dissociation of adsorbed Ti(NH)Br into adsorbed Ti(NH) and Br on the N/Ti-terminated TiN(100) surface
functional: harmonic transition-state theory on optB88-vdW//rev-vdW-DF2
remark: the same calculation in rev-vdW-DF2 missed its lab check on barriers
decadic logarithm of the forward rate coefficient in s⁻¹ at 200 °C: -0.9
decadic logarithm of the forward rate coefficient in s⁻¹ at 300 °C: 1.5
decadic logarithm of the forward rate coefficient in s⁻¹ at 400 °C: 3.2
log10 of the reverse rate constant in s⁻¹ at 300 °C, per site at unit coverages: 12.8

rearranged form of amorphous SiO2 with free OH, after adsorbing 5.5 HCl per nm², reaction HCl(g) → HCl(surface, split or whole), 1.45 nm² cell
functional: HSE06//r2SCAN+rVV10
remark: not checked against measurements; a rebuilt layer, which a real surface needn't reach; its edge-sharing tetrahedra may be unusually reactive; one patch of a glass that a learned potential made
integral reaction energy at this coverage, averaged from zero coverage: -0.61 eV
coverage-averaged reaction energy, 4.1 nm⁻² → this coverage: -0.23 eV